[r2SCAN+rVV10] Au3 Cs3 Sb2 in R3̄m: formation energy = -0.6 eV/atom
[r2SCAN+rVV10] I1 Na1 Sn1 Te1 in P4/nmm: formation energy = -0.9 eV/atom
[r2SCAN meta-GGA] CuScTe2 in P3m1: formation energy = -0.9 eV/atom
[r2SCAN meta-GGA] Ag2 Tl1 Zr2 in I4/mmm: formation energy = -0.1 eV/atom
[r2SCAN meta-GGA] LuIn3 in Pm-3m: formation energy = -0.4 eV/atom
[r2SCAN meta-GGA] NbH2 in P63mc: formation energy = -0.2 eV/atom
[r2SCAN+rVV10] AgBiSe₂ (silver bismuth selenide) in I4₁/amd: formation energy = -0.3 eV/atom; vs observed: AgBiSe2 (P-3m1): formation enthalpy = -94.1 kJ/mol (298 K, EMF)
[r2SCAN meta-GGA] Na₂W₄O₁₃ (sodium tetratungstate) in C2: formation energy = -2.3 eV/atom; vs observed: Na2W4O13 (P-1): formation enthalpy = -4157.6 kJ/mol (298 K)